First-principles data

[HISS] interstitial H atom near the interface of a HfO2 layer on Ge(001), 0.4 Å into the Ge from interface 2, the lower (001) face of Ge against HfO2, bonded to 1 O at charge +1, bonded to 1 O at charge -1, Fermi level at the VBM of Ge, against H2 molecules (remark: one site in one model; includes a wider rearrangement of the stack; the H stays a proton, with its electrons on the stack's own atoms; its depth differs with its charge; not checked against measurements): E^f (q = -1) = 1.13 eV
[r²SCAN molecular dynamics] fluorinated bixbyite In2O3(111), with 10.1 F per nm², recoil ejection of InF from the surface, single trajectory, E_recoil = 11.77 eV, InF with its bridging ligands kicked collectively along the outward normal, 2 In–O + 3 In–F + 1 F–In bonds to the surface, In depth 1.32 Å below the top atom, cell area 1.78 nm², 0 K, leaving fragment = kicked atoms + ligands still attached − any lost: maximum force holding the departing fragment back = 3.66 eV/Å, elevation gain of the outgoing fragment where the pull-back force peaks = 0.57 Å
[HISS] extra carbon atom in an interstitial position near the SiO2/SiC(11-20) boundary (4H polytype), 0.7 Å into the amorphous SiO2 from interface 2, bonded to 1 C + 1 O at charge +2, bonded to 1 C + 1 O + 1 Si at charge -2 (remark: one site in one model; shallow levels aren't counted): stable charge state at the VBM of 4H-SiC = 2 e, most stable charge state when E_F lies at the CBM of 4H-SiC = -1 e
[DFT-r2SCAN] amorphous InGaO_x (In/Ga = 1/5), O atom (neighbours Ga at 1.82 Å (which has 4 O), Ga at 1.86 Å (5 O), Ga at 2.10 Å (5 O); 2.21 Å from the defect) at an O vacancy (charge +2; the missing O was bonded to 3 Ga; nearest metals Ga at 2.0 Å, Ga at 2.0 Å, Ga at 2.3 Å, Ga at 2.8 Å and Ga at 3.0 Å) (remark: such values missed their lab check; a learned potential made the glass): C_Q (e²qQ/h) of ¹⁷O = 5.39 MHz, EFG asymmetry parameter η = 0.56
[PBEsol on HSE06 geometries] Al2O3 on In0.5Ga0.5As(001) with cation termination, Ga dangling bond (backed by two As and one O) with added Cl (charge 0; 0.1 Å into the In0.5Ga0.5As from the interface; nearest its centre are Cl at 1.1 Å, Ga at 1.1 Å and O at 2.6 Å) in a stack (remark: atoms' shifts narrowly missed their lab check; one small model of the interface; the alloy is an ordered stand-in): defect-induced initial-state O 1s core-level shift for one atom 3.5 Å from the defect center = -0.06 eV, defect-induced initial-state Al 2p core-level shift for one atom 3.7 Å from the defect center = 0.00 eV, defect-induced initial-state O 1s core-level shift for one atom 3.9 Å from the defect center = -0.19 eV, defect-induced initial-state In 3d core-level shift for one atom 3.9 Å from the defect center = -0.06 eV, defect-induced initial-state O 1s core-level shift for one atom 4.0 Å from the defect center = -0.03 eV, defect-induced initial-state Al 2p core-level shift for one atom 4.2 Å from the defect center = -0.09 eV
[r²SCAN+rVV10//rev-vdW-DF2] reaction Ir(C2H4)2(Cp)* → Ir(C2H4)2* + (Cp)* on Ir(211) precovered with 5.5 H per nm², 1.82 nm² of surface per periodic cell (remark: the same calculation in rev-vdW-DF2 missed its lab check on clean surfaces' barriers; an adsorbate's ring lies on the surface, and has nearly left its metal; the barrier may be far too high, as the path may not begin at the reactant's lowest pose): transition-state energy relative to the adsorbed reactant = 1.40 eV
[optB86b-vdW on r²SCAN geometries] tetragonal TaTiN2 (I41/amd, No. 141), point defect Ge(Ti), alloy with ordered site occupancies (remark: not checked against measurements): defect formation energy of dissolved Ge, chemical potentials fixed by bulk Ge and bulk Ti = 5.44 eV
[DFT-r2SCAN] hexagonal Os (osmium) (P63/mmc, No. 194), iron on an osmium site at an I2-type (0001) stacking fault (remark: this method missed its lab check): change in fault energy per 1% of sites, estimated for a dilute random solid solution = -14.1 mJ/m²
[TASK] C_O accompanied by added F near the interface of an a-SiO2 layer on a-InGaZnO4 (model #2), a-InGaZnO4 side of interface 1, d = 3.7 Å (remark: one site in one model; a metastable level in HSE06; the glass itself may hold the carrier; includes a wider rearrangement of the stack; an unsure charge correction; the same calculation in HSE06 missed its lab check): +4/+3 CTL referenced to the VBM of amorphous InGaZnO4 = 0.12 eV
[ωB97M-V//r²SCAN+rVV10] a-SiO2 with 4.1 OH/nm², reaction O-H* + O-Cu(acac)* → (O)2Cu* + Hacac (later ligand exchange; following O-H* + Cu(acac)2 → O-Cu(acac)* + Hacac; the grafted Cu is bonded to one O and one OH of the surface), cell cross-section 1.45 nm² parallel to the surface (remark: not checked against measurements; may be largely strain; one patch of a glass that a learned potential made): energy of reaction to the separated products = 1.88 eV, reaction energy, final state = products on the surface before desorption = 0.84 eV, desorption energy E_des (gaseous product) = 1.04 eV
[DD-r²SCAN] 2H-aluminum nitride, point defect As(N), net spin moment: 2 μB for charge +2, 1 μB for charge +1 (remark: the spin is unsure): mass-weighted displacement ΔQ between charge states +2 and +1 = 1.55 amu^½ Å, largest atom displacement on changing charge state, +2/+1 = 0.13 Å
[HISS] Zn_i point defect near the interface of a-HfO2 on a-In3GaZn2O8, 3.9 Å into the amorphous HfO2 from interface 2, bonded to 5 O at charge +2 (remark: one site in one model; shallow levels aren't counted): charge state stable throughout the band gap of amorphous In3GaZn2O8 = 2 e